compound  symmetry  system  functional  result
rhombohedral ordered NiGe₀.₂₅Si₀.₇₅  R3, rhombohedral  (112̄0) in-plane biaxial strain of -1.5%, no out-of-plane cell relaxation  DFT-PBE  density of states N(E) averaged over approximately EF ± 0.2 eV 0.323 states/eV per atom
orthorhombic ordered VSn₀.₅Ge₀.₅  Pmmm, orthorhombic  at 12 gigapascals  DFT-PBEsol  density of states N(E) averaged over approximately EF ± 0.2 eV 0.782 states/eV per atom; avg. Fermi velocity vF 3.802 10⁵ m/s